Simulation summary

C15b ZrNi$_5$, (111)-oriented surface, half a layer of Ni termination above 3 Ni by DFT (r2SCAN) => WF 4.7 eV
Nb1 Si6 Ti2 (C222), (010)-oriented surface, half a layer of Nb termination above 2 Si by DFT (r2SCAN) => WF 4.0 eV
Co1 Cr1 Si1 (Pnma), (001)-oriented surface, Cr termination above Si by DFT (r2SCAN) => WF 4.2 eV
Au2 In1 Zr2 (P4/mbm), (201)-oriented surface, Au termination above Zr by DFT (r2SCAN) => WF 4.0 eV